{"compound": "PdNi3SiGe3", "space_group": "Pm", "method": "r²SCAN", "electronic density of states near the Fermi level (within about 0.2 eV) [states/eV per atom]": 0.287}